First-principles data

gallium monoxide (GaO) [Immm], (010) facet, film thickness 9.9 Å
functional: PBEsol+D3
E_vac − E_CBM: 3.38 eV

YAu4 [C2/m], (001) surface, 9.4 Å film
functional: PBEsol
vacuum work function: 4.87 eV

AuBa2F2Te2 [P-4m2], neutral missing F atom (v_F) (site 2 of 2), 28-atom host supercell
functional: mBEEF
electronic DOS in a window of about ±0.4 eV centered on the Fermi energy: 0.408 states/eV per atom

Rh3Sn4, thin (100)-oriented layer, ≈12 Å thick, Rh → Ni substitution at the outermost Rh sites
functional: HSE06
calculated VBM–CBM gap: 0.00 eV